Calculated properties

| Compound | System | Theory | Remark | E_onset (O K-edge, σ = 0.25 Mb) [eV] | Centre of gravity of the oxygen K-edge X-ray absorption spectrum over 528–548 eV [eV] | X-ray absorption peak energy Ep (O K edge, 1st of 2 peaks) [eV] | Photon energy of O K-edge absorption peak 2 of 2 [eV] |
|---|---|---|---|---|---|---|---|
| low-density amorphous structure of InGaZnO₄ at 4.75 grams per cubic centimetre | O atom (neighbours Ga at 1.88 Å (which has 4 O), Ga at 1.95 Å (4 O), Ga at 2.02 Å (4 O); 1.68 Å from the defect) at an O vacancy (charge +2; the missing O was bonded to 1 In and 2 Ga; nearest metals Ga at 1.9 Å, Ga at 2.0 Å, In at 2.4 Å, Ga at 3.3 Å and Ga at 3.5 Å), broadened by 1 eV, energy scale aligned to the experimental peak of ZnO | LAK with a full core hole on r²SCAN geometries | such values missed their lab check; a learned potential made the glass | 532.17 | 538.67 | 534.8 | 542.4 |